{"compound": "a-SiO2 (4.1 OH/nm²)", "system": "(cyclopentadienyl)tris(dimethylamido)hafnium adsorbed on a full inhibitor layer of acetic acid (bound by AcOH + OH* → C2H3O2* + H2O; 3.4 per nm²), less one molecule per cell,, 10 Pa gas pressure, 1.45 nm² cell", "method": "transition-state theory on r2SCAN+rVV10", "remark": "not checked against measurements; one patch of a glass that a learned potential made; the slab has a lower form; with estimated vibrations", "log10 of the equilibrium fractional coverage by the intact molecule at 250 °C, ignoring reactions": -7.2}
{"compound": "amorphous InGaZnO4 with a low mass density of 4.75 g cm⁻³", "system": "In atom (bonded to 5 O; 2.78 Å from the defect) at interstitial H (charge -1; as a hydroxyl; nearest metals Zn at 2.3 Å, In at 2.6 Å, In at 2.7 Å, In at 2.8 Å and Ga at 2.9 Å)", "method": "DFT-r2SCAN", "remark": "such values missed their lab check, which had only other elements; a learned potential made the glass; metals trap two of the electrons, and in HSE06 such forms are almost never as stable as charge +1; includes a lasting rearrangement of the glass; the sign means little, as η is near 1", "¹¹⁵In nuclear quadrupole coupling constant (C_Q) [MHz]": -84, "η_Q": 0.90}